Simulation summary

1. monoclinic HfO2 (P21/c), Sc on Hf's site next to Y on Hf's site, charge -1, spin 1/2, about C1 symmetry, nucleus: Sc with 7 O at 2.06 to 2.26 Å, part of the defect, 2.15 Å from the atom with the most spin: DD-PBE0 on HSE06 geometries (remark: this charge is never the stable one) net spin within the atom's Voronoi cell -0.011 electrons
2. 4H-SiC (No. 186), Ti dopant on a Si site neighboring interstitial N, 4H polytype, charge +2, spin 1/2, on the quasi-cubic site of Si, about Cs symmetry, nucleus: Ti with 5 C at 1.96 to 2.79 Å, 1 N at 2.15 Å and 2 Si at 2.64 Å, part of the defect, 2.15 Å from the atom with the most spin: DFT-HSE06 net spin within the atom's Voronoi cell -0.007 electrons, PAW-sphere s spin population of the atom -0.001 electrons, d-orbital spin population in the atom's PAW sphere -0.004 electrons